Calculated properties

Within r2SCAN+rVV10, P_O in AcOH (R-3m) (1 in 8) is found to have a calculated largest eigenvalue gap in the neighborhood of the Fermi level of 1.469 eV and a calculated HOMO-LUMO gap of 0.000 eV.
Within r2SCAN+D3(BJ)-ATM, A15 AuV3 is found to have a density of states within about 0.4 eV of the Fermi energy of 1.326 states/eV per atom.
Within rev-vdW-DF2, a two-dimensional (2D) nanosheet of AgSCO3F3 (R-3) (1 layer) is found to have a directional harmonic mean hole mass ⟨1/m_h*⟩⁻¹ of 1.690 m0.
Within hybrid DFT (HSE06), the (010) PdK2F3Br surface (Amm2) (19.8 Å film) is found to have a calculated E_g (direct) of 2.566 eV.
the (010) NiMo2W3 surface (Amm2) (8.1 Å film) was studied in EAM (force field), where its E_surf equals 2.64 J/m^2.
Within SevenNet-0 (machine-learned potential), MoWTa3 (C2/m) (remark: without LO-TO splitting) is found to have a maximum zone-center phonon frequency (no LO-TO splitting) of 157 cm⁻¹.
Within DFT-PBEsol, Co4RhNiAl6 (Imm2) is found to have an E_form of -0.68 eV per atom.
Within DFT (r2SCAN), the (110) CuRbC2 surface (P4/mmm) (6.3 Å film) is found to have a conduction band minimum below the vacuum level of 2.26 eV.
Neutral V_In (site 4 of 6) in AlIn6P2As5 (Cm) (42-atom cell, from the pure elements) was studied in hybrid DFT (HSE06) (remark: doubtful: it includes the strain energy of another functional's geometry), where its defect formation enthalpy ΔH_f equals 5.10 eV.
the (11-20) AuPt2Ru surface (R-3m) (8.3 Å film) was studied in DFT (r2SCAN), where its work function Φ equals 5.07 eV.
In_Sn (site 2 of 3) in Sn4TiPd3La2 (C222) (1 in 12) was studied in DFT (r2SCAN), where its lattice constant a equals 6.301 Å, its lattice constant b equals 6.304 Å, its length of lattice vector c equals 11.62 Å, its average distance from the impurity site to the 4 nearest atoms equals 2.728 Å and its relative change in mean atomic volume equals -0.094 %.
Within DFT (r2SCAN), Ni_Al in beta-TiAl2O5 (Cmcm) (25% Ni) is found to have a lattice constant a of 3.615 Å, a lattice constant b of 9.312 Å, a length of lattice vector c of 9.765 Å, an average distance from the impurity site to the 6 nearest atoms of 1.964 Å and a relative change in mean atomic volume of 1.226 %.
Within optB88-vdW, neutral V_O (site 1 of 2) in SnIn2CdO6 (R3) (30-atom cell, from the pure elements) (remark: doubtful: it includes the strain energy of another functional's geometry) is found to have a defect formation enthalpy ΔH_f of 3.81 eV.
Within SCAN, a neutral Pt-on-W antisite in WPt5 (R32) (24-atom cell, Pt-rich) (remark: doubtful: it includes the strain energy of another functional's geometry) is found to have a defect formation enthalpy ΔH_f of -0.10 eV.
Within DFT-PBEsol, the (110) ZnPd4Pt4 surface (I4/mmm) (17.4 Å film) is found to have a calculated energy band gap of 0.00 eV.
Within DFT-PBEsol, the (100) surface of Cd3Hg2SeTe4 (Imm2) (6.8 Å film) is found to have an ionization energy of 5.09 eV.
InAlRhIrFe2Hf2 (I212121) was studied in hybrid DFT (HSE06), where its E_form equals -0.51 eV per atom.
Within DFT (r2SCAN), neutral V_Sb (site 2 of 2) in BiSr8Sb5 (I-4) (28-atom cell) is found to have a mean outward displacement of first-shell atoms from the defect site of 0.231 Å and a largest displacement magnitude among host-lattice atoms of 0.318 Å.
Within r2SCAN+SOC, the (110) AuPd2Hf surface (P4/mmm) (7.3 Å film) (remark: doubtful: it includes the strain energy of another functional's geometry) is found to have an E_surf of 1.40 J/m^2.
A neutral As vacancy (site 6 of 6) in InGa3Al2As6 (P1) (24-atom cell, from the pure elements) was studied in PET-OMat-S (machine-learned potential), where its defect formation enthalpy ΔH_f equals 3.30 eV.
Within AM05, the (101) surface of Y5NiAu4 (P4/mmm) (10.3 Å film) is found to have a density of states within about 0.2 eV of the Fermi energy of 0.707 states/eV per atom.
Mn_Si (next to 2 Ge and 2 Sn) in ordered Sn0.375Ge0.375Si0.25 (Pmm2) (1 in 8) was studied in DFT-PBEsol (remark: doubtful: the moment doesn't fit the electron count, so bands are partly filled on this k-mesh), where its net μ_spin per cell equals 3.608 μ_B and its highest spin magnetic moment among all atomic sites equals 3.460 μ_B.
A neutral Ni vacancy in PtPdNi2 (P4/mmm) (32-atom cell, from the pure elements) was studied in DFT-PBEsol, where its defect formation enthalpy ΔH_f equals 1.25 eV.
Within HLE16, ordered Cd0.4Zn0.6Se0.4Te0.6 (Cm) is found to have a calculated E_g (direct) of 1.835 eV.
Within hybrid DFT (HSE06), CoMo5Ta6 (Immm) (remark: doubtful: it includes the strain energy of another functional's geometry) is found to have an E_form of -0.17 eV per atom.
the (110) NiY2F8 surface (C2/m) (5.5 Å film) was studied in DFT (r2SCAN), where its ionization energy equals 5.56 eV.
Within BEEF-vdW, the (110) Co4Mn surface (I4/m) (3.9 Å film) is found to have a density of states within about 0.2 eV of the Fermi energy of 1.035 states/eV per atom, a degree of spin polarisation around E_F of -60.59 % and a highest spin magnetic moment among all atomic sites of 3.309 μ_B.
Within DFT (r2SCAN), neutral V_Ni in Ni2H (P-3m1) (27-atom cell) (remark: doubtful) is found to have a net μ_spin per cell of 6.96 μ_B.
Within DFT-PBEsol, the (11-20) ordered Hf0.5Zr0.5N surface (P63/mmc) (6.3 Å film) is found to have a work function Φ of 3.37 eV.
Within HISS, a (100)-cut slab of PdF4 (about 12 Å thick, with Cl for the outermost F) is found to have a calculated energy band gap of 1.91 eV.
Neutral Zn_i in ordered Mg0.75Zn0.25O (C2/m) (32-atom cell, from the pure elements) was studied in WC (remark: doubtful: it includes the strain energy of another functional's geometry), where its defect formation enthalpy ΔH_f equals 5.51 eV.
A two-dimensional (2D) nanosheet of Pt2TaS3Se3 (Cm) (1 layer) was studied in HSE06+D3(BJ), where its density of states within about 0.2 eV of the Fermi energy equals 0.288 states/eV per atom.